Simulation summary

vdW-DF-cx run on LiGe6(BF4)N6F6 (space group P-3) finished: total magnetic moment per atom = 0.0 μB/atom
DFT (r2SCAN) run on Ti3NbC2N2 (space group R-3m) finished: E_f = -1.4 eV atom⁻¹
r2SCAN+rVV10 run on Zr5Bi3S (space group P63/mcm) finished: bulk elastic modulus = 114 GPa
r2SCAN+rVV10 run on ZrBi2 (space group Pnnm) finished: mean atomic volume = 27 Å³/atom
DFT (r2SCAN) run on MoOsC (space group Pnnm) finished: mean atomic volume = 12 Å³/atom
r2SCAN+rVV10 run on Bi2CdZnO4BrCl (space group Pm) finished: E_f = -1.4 eV atom⁻¹
DFT (r2SCAN) run on MgZr (space group Pbcm) finished: E_f = 0.0 eV atom⁻¹
DFT (r2SCAN) run on Ir2Zn2Al (space group I4/mmm) finished: E_f = -0.6 eV atom⁻¹